First-principles data

Q: What does r2SCAN give for monoclinic Si3P2 in P21/m?
A: The effective hole mass m_h* along the direction of largest mass is 0.95 m_e, the vertical energy spacing from the valence band edge to the next band below is 0.96 eV, the smallest vertical gap to the next band up among states near the conduction band edge is 0.20 eV, the minimum splitting between the top two valence bands near the VBM is 0.37 eV, the magnitude of the exchange splitting of the conduction band edge is 0.00 eV and the splitting between the spin-up and spin-down valence band maxima is 0.00 eV.

Task: estimate the r2SCAN result for SeS2 in R-3m.
Answer: effective hole mass m_h* along the direction of largest mass 1.38 m_e, vertical energy spacing from the valence band edge to the next band below 1.00 eV, smallest vertical gap to the next band up among states near the conduction band edge 0.65 eV, minimum splitting between the top two valence bands near the VBM 0.70 eV and mean in-plane m_e* (r²SCAN) 0.13 m_e

Q: What does r2SCAN+rVV10 give for monoclinic WHg2O4 in C2/c?
A: The effective hole mass m_h* along the direction of largest mass is 1.17 m_e, the vertical energy spacing from the valence band edge to the next band below is 1.00 eV, the smallest vertical gap to the next band up among states near the conduction band edge is 0.04 eV and the minimum splitting between the top two valence bands near the VBM is 0.79 eV.

Q: What does r2SCAN give for anti-Ruddlesden-Popper Sr4Sb2O?
A: The effective hole mass m_h* along the direction of largest mass is 1.68 m_e, the vertical energy spacing from the valence band edge to the next band below is 0.00 eV, the smallest vertical gap to the next band up among states near the conduction band edge is 0.43 eV, the minimum splitting between the top two valence bands near the VBM is 0.00 eV, the magnitude of the exchange splitting of the conduction band edge is 0.00 eV and the splitting between the spin-up and spin-down valence band maxima is 0.00 eV.

Q: What does r2SCAN give for AlOI in Pca21?
A: The effective hole mass m_h* along the direction of largest mass is 13.4 m_e, the vertical energy spacing from the valence band edge to the next band below is 0.36 eV, the smallest vertical gap to the next band up among states near the conduction band edge is 2.00 eV, the minimum splitting between the top two valence bands near the VBM is 0.00 eV and the average in-plane hole effective mass (r2SCAN) is 0.60 m_e.

Q: What does r2SCAN give for cubic ZnLiN in F-43m?
A: The effective hole mass m_h* along the direction of largest mass is 0.87 m_e, the vertical energy spacing from the valence band edge to the next band below is 0.00 eV, the minimum direct CB1–CB2 splitting near the CBM is 5.00 eV and the minimum splitting between the top two valence bands near the VBM is 0.00 eV.

Task: estimate the r2SCAN result for tetragonal CuAgBaGeSe4 in I-4.
Answer: effective hole mass m_h* along the direction of largest mass 1.52 m_e, vertical energy spacing from the valence band edge to the next band below 1.02 eV, smallest vertical gap to the next band up among states near the conduction band edge 2.09 eV, minimum splitting between the top two valence bands near the VBM 0.87 eV and max(⟨m_e*⟩, ⟨m_h*⟩) 1.10 m_e

Q: What does r2SCAN give for gamma-TeO2?
A: The effective hole mass m_h* along the direction of largest mass is 6.96 m_e, the vertical energy spacing from the valence band edge to the next band below is 0.52 eV, the smallest vertical gap to the next band up among states near the conduction band edge is 0.24 eV, the minimum splitting between the top two valence bands near the VBM is 0.21 eV, the magnitude of the exchange splitting of the conduction band edge is 0.00 eV and the splitting between the spin-up and spin-down valence band maxima is 0.00 eV.

Q: What does r2SCAN+rVV10 give for hexagonal TiBaS3 in P63mc?
A: The effective hole mass m_h* along the direction of largest mass is 1.20 m_e, the vertical energy spacing from the valence band edge to the next band below is 0.28 eV, the smallest vertical gap to the next band up among states near the conduction band edge is 1.13 eV and the smallest direct gap between the top two valence bands near the band edge is 0.19 eV.

Q: What does r2SCAN give for monoclinic BeGeO3 in C2/m (remark: or more)?
A: The effective hole mass m_h* along the direction of largest mass is 50 m_e.

Task: estimate the r2SCAN+rVV10 result for LiCrSnSe4 in P2/m.
Answer: effective hole mass m_h* along the direction of largest mass 5.27 m_e, vertical energy spacing from the valence band edge to the next band below 0.07 eV, smallest vertical gap to the next band up among states near the conduction band edge 0.97 eV and minimum splitting between the top two valence bands near the VBM 0.00 eV

Task: estimate the r2SCAN result for orthorhombic PtGeSe in Pca21.
Answer: effective hole mass m_h* along the direction of largest mass 0.60 m_e, vertical energy spacing from the valence band edge to the next band below 0.60 eV, smallest vertical gap to the next band up among states near the conduction band edge 0.27 eV, minimum splitting between the top two valence bands near the VBM 0.14 eV and max(⟨m_e*⟩, ⟨m_h*⟩) 0.34 m_e

Task: estimate the r2SCAN+D4 result for orthorhombic AgH2F3 in Immm (remark: or more).
Answer: effective hole mass m_h* along the direction of largest mass 50 m_e

Q: What does r2SCAN give for orthorhombic MgGeO3 in Ibca (remark: or more)?
A: The effective hole mass m_h* along the direction of largest mass is 50 m_e.

Q: What does r2SCAN give for orthorhombic SnRb2O3 in Cmc21 (remark: or more)?
A: The effective hole mass m_h* along the direction of largest mass is 50 m_e.

Task: estimate the r2SCAN result for monoclinic HfCrKS4 in P2/m (remark: or more).
Answer: effective hole mass m_h* along the direction of largest mass 50 m_e